DFT results

According to optB88-vdW//r²SCAN+rVV10, a full inhibitor layer of aniline (bound by aniline + OH* → C6H6N* + H2O) on hydroxylated m-ZrO$_{2}$($\bar{1}$11) with 4.5 bridging OH/nm² (supercell area 1.33 nm², surface density 2.3 molecules per nm²) (remark: r2SCAN+rVV10 missed its lab check on layers' densities and losses) has a mean reaction energy per molecule of -0.07 eV and a ΔE$_{rxn}$ for re-adsorbing the most weakly bound molecule of -0.12 eV.
According to LAK on r²SCAN geometries, a Zn atom (neighbours O at 1.91, 1.94, 1.96 and 2.00 Å; H at 1.98 Å; nearest metal Zn at 2.91 Å; 1.98 Å from the defect) at interstitial H (charge 0; as H on metal; nearest metals Zn at 1.8 Å, Zn at 1.8 Å, Zn at 2.0 Å, Zn at 2.6 Å and Ga at 2.8 Å) in amorphous Ga-Zn oxide (Ga:Zn = 1:2) (remark: a learned potential made the glass; the structure isn't a minimum in HSE06; this form is never the stable one in HSE06) has a s-orbital spin population in the atom's PAW sphere of -0.007 electrons, a p-projected spin density integrated over the atomic PAW sphere of -0.006 electrons and a net spin of d character in the atom's projector augmented-wave sphere of 0.058 electrons.
At the DFT-PBEsol level, a single rhodium atom on the (10$\bar{1}$0) face of ruthenium (remark: the same calculation in r2SCAN+rVV10 missed its lab check on barriers) shows a lowest hopping diffusion barrier of 0.487 eV and an E$_{a}$ for hopping along the second-fastest diffusion direction of 1.367 eV.
According to DD-PBE0 on HSE06 geometries, titanium in an interstitial position in monoclinic hafnium oxide (P2$_{1}$/c) (charge -1, spin 1/2, about C1 symmetry, nucleus: O with 4 Hf at 2.10 to 2.25 Å, 3.24 Å from the atom with the most spin) has an isotropic hyperfine interaction with the oxygen-17 nucleus of -16.4 MHz, an axial component of the ¹⁷O hyperfine tensor, (A∥ − A$_{iso}$)/2 of -3.62 MHz, a ¹⁷O C$_{Q}$ of -0.96 MHz and an integrated spin magnetization in the atom's Voronoi volume of 0.052 electrons.
According to LAK + Boltzmann transport with a constant mean free path, MgZn2-type LuOs$_{2}$ (r²SCAN geometry) (remark: not checked against measurements) has a three-axis-averaged transverse orbital Δρ/ρ(0) at Bℓ = 100 T nm (ℓ the mean free path) of 1.7 %, a three-axis-averaged transverse orbital Δρ/ρ(0) at Bℓ = 1000 T nm (ℓ the mean free path) of 45 %, a longitudinal orbital MR (three-axis average, field × mean free path = 100 T nm) of 0.65 % and a longitudinal orbital MR (three-axis average, field × mean free path = 1000 T nm) of 14 %.
According to r²SCAN on HSE06 geometries, a gallium antisite on the arsenic site in zinc-blende gallium arsenide (F$\bar{4}$3m) (charge -1, spin 1/2, about C3v symmetry, nucleus: Ga with 3 As at 2.45 to 2.46 Å and 1 Ga at 2.55 Å, 2.55 Å from the atom with the most spin) has an integrated spin magnetization in the atom's Voronoi volume of 0.211 electrons.
At the r²SCAN+rVV10 level, the reaction (O)2Hf(NEtMe)2* + H2O → (O)2Hf(NEtMe)(OH)* + HNEtMe (co-reactant's ligand exchange; following O-H* + Hf(NEtMe)4 → O-Hf(NEtMe)3* + HNEtMe and then O-H* + O-Hf(NEtMe)3* → (O)2Hf(NEtMe)2* + HNEtMe; the grafted Hf is bonded to two O of the surface) on amorphous SiO2 with 4.1 OH per nm² (1.45 nm² cell) (remark: one patch of a glass that a learned potential made; the reference surface relaxed to a lower form) shows a d(Hf-O) of the new bond, product of 1.94 angstrom.
At the CCSD(T)//ωB97X-D3(BJ) level, the gas-phase dissociative electron attachment e⁻ + GeMeCl2 → GeMeCl⁻ + Cl (remark: not checked against measurements) shows a thermochemical threshold at 0 K of 1.55 eV.
According to PW6B95-D3(BJ)//ωB97X-D3(BJ), the reactant complex of the gas-phase abstraction Mo(N(CH3)2)4 + H → Mo(CH3NCH2)(N(CH3)2)3 + H2 (multiplicity = 2) (remark: not checked against measurements) has a H(298 K) − ΣH(free reactants, 298 K) of -150.4 kJ mol⁻¹.
According to r²SCAN+rVV10, wurtzite Ga$_{0.75}$Sc$_{0.25}$N containing 2.08 at.% yttrium relative to total cations (σ = 0, monodomain, single SQS configuration, Ga$_{35}$Sc$_{12}$YN$_{48}$) (remark: not checked against measurements) has an elastic stiffness coefficient c11 (Voigt notation) of 294 GPa, an elastic stiffness coefficient c12 (Voigt notation) of 141 GPa, an elastic stiffness coefficient c13 (Voigt notation) of 121 GPa, an elastic stiffness coefficient c33 (Voigt notation) of 259 GPa and an elastic stiffness coefficient c44 (Voigt notation) of 78 GPa.
According to DFT-PBEsol, Sn replacing Ni at the (110) twin boundary in NiSi with the MnP structure (one impurity atom per 0.68 nm²) (remark: not checked against measurements; the fracture surfaces are metastable) has a free-surface minus interface segregation energy per solute atom (Rice-Wang, negative = embrittling), with the most stable site on either fracture surface of -3.89 eV.
According to a collision-limit estimate on ωB97M(2)//PBE0-D3(BJ), the gas-phase reaction Hf(hmds)(OMe)3 → Hf(OMe)3 + hmds (hmds: bis(trimethylsilyl)amido) (remark: not checked against measurements) has a log10 of an upper bound on the high-pressure rate constant in s⁻¹ at 200 °C of -30.1, a log10 of an upper bound on the high-pressure rate constant in s⁻¹ at 300 °C of -21.0 and a log10 of an upper bound on the high-pressure rate constant in s⁻¹ at 400 °C of -14.5.
According to rev-vdW-DF2//r²SCAN+rVV10, the reaction GaCl(g) → GaCl* (adsorption of a growth species) on H-covered AlN(0001)-(2×2) surface with N adatoms (surface supercell of 1.00 nm²) (remark: not checked against measurements; a bond of the slab itself opens) has an energy change on adsorption ΔE of -0.88 eV.
According to r²SCAN+rVV10, the reaction N-H* + IMe → N* and (IMe·H)* (IMe = 1,3-dimethylimidazol-2-ylidene) on amorphous Si3N4 with 4.3 NH2 and 4.3 NH per nm² (1.16 nm² cell) (remark: this method missed its lab check on barriers; its edge-sharing tetrahedra may be unusually reactive; one patch of a glass that a learned potential made; the slab has a lower form) has an E$_{a}$ from the adsorbed state of 0.46 eV and a transition-state energy referenced to the reactants at infinite separation of -0.50 eV.
At the RPBE//r²SCAN+rVV10 level, the reaction NH2* → NH* + H* (decomposition of an adsorbed fragment; the group's H moves to a surface Si atom that is two bonds from its site) at two neighbouring atoms of a step's edge (Si-NH2 and bare Si) on 4H-SiC(000$\bar{1}$) with bilayer-height steps and H termination away from the reaction site (surface supercell of 2.62 nm²) (remark: not checked against measurements) shows an energy change of the reaction of 0.97 eV.
According to detailed balance with unit sticking on rev-vdW-DF2, Mo((CH3)3CN)2(N(CH3)2)2 adsorbed on Mo(111) (remark: this method missed its lab check on binding energies; some starts fell apart, so it may be short-lived) has a desorption rate constant at 200 °C, log10(k/s⁻¹) of -26.9, a desorption rate constant at 300 °C, log10(k/s⁻¹) of -17.9 and a desorption rate constant at 400 °C, log10(k/s⁻¹) of -11.7.